Simulation summary

Formula, Space group, Case, Theory, Remark, Result
B2 CoAl, Pm-3m, -, PBEsol, -, density of electronic states g(E) within roughly 0.4 eV on either side of the Fermi level 0.508 states/eV per atom
Ta3W2N5, "Amm2, No. 38", "Va_W (q = 0) center (site 2 of 2), 50-atom supercell", HSE06, -, density of electronic states g(E) within roughly 0.4 eV on either side of the Fermi level 0.194 states/eV per atom
ScPt4Al3, "R-3m, No. 166", "Va_Sc (q = 0) center, 32 atoms per supercell, pure elements as reference", N12, doubtful: it includes the strain energy of another functional's geometry, ΔEf 3.83 eV
BaLaAs, "Fmmm, No. 69", -, WC, -, density of electronic states g(E) within roughly 0.4 eV on either side of the Fermi level 0.986 states/eV per atom
chalcopyrite silver aluminum telluride, -, "Sn_Ag center, 1 of 8 replaced", SevenNet-l3i5+D3(BJ) (machine-learned potential), -, ΔE_sub 0.61 eV
ilmenite-type magnesium metagermanate, -, -, SCAN, -, conduction-band effective mass 0.35 m₀
KAcSeTe, "R3m, No. 160", "Se_Te (q = 0) center, 28-atom supercell", r2SCAN, -, average outward breathing displacement of the defect's nearest neighbours -0.089 Å; maximum host-atom displacement Δr_max 0.114 Å
TaW4Mo4, -, "(100) film, about 10 Å thick (on the ordered crystal's own axes), with Cr for the outermost Mo", HSE06, doubtful: the result may owe much to the strain of another method's geometry, vacuum work function 3.94 eV
MgZnS2, "I-42d, No. 122", "Va_Zn (q = 0) center, 32-atom supercell", PBEsol, "doubtful: the moment doesn't fit the electron count, so bands are partly filled on this k-mesh", M_tot per cell 1.772 μ_B; maximum local spin moment 0.250 μ_B
In6N4PAs, "P3m1, No. 156", "Va_In (q = 0) center (site 3 of 6), 36 atoms per supercell, pure elements as reference", r2SCAN, -, ΔEf 0.66 eV
Rb2NiH4, I4/mmm, -, GAM, -, conduction-band effective mass 0.69 m₀
HfTiN2, "I41/amd, No. 141", "Va_N (q = 0) center, 32-atom supercell", PBEsol, -, reflectance R at λ = 589 nm 70.67 %; index of refraction n for 589 nm light 0.973; k at 589 nm 3.062; index of refraction n for 193 nm light 2.295; k at 193 nm 1.727